{"formula": "alpha-alumina", "sg": "R-3c", "case": "Ga_Al-La_Al pair, q = +2, S = 1, approximate C1 symmetry", "xc": "DD-PBE0 on HSE06 geometries", "net spin on all the Al atoms [electrons]": -0.03, "net spin on all the Ga atoms [electrons]": -0.01, "net spin on all the La atoms [electrons]": 0.04, "net spin on all the O atoms [electrons]": 2.00}
{"formula": "AlN (aluminum nitride)", "case": "C_N-Ti_Al pair, -1 charge state, S = 1/2, symmetry close to Cs", "xc": "DD-PBE0 on HSE06 geometries", "net spin on all the Al atoms [electrons]": 0.07, "net spin on all the C atoms [electrons]": -0.02, "net spin on all the N atoms [electrons]": 0.10, "net spin on all the Ti atoms [electrons]": 0.85}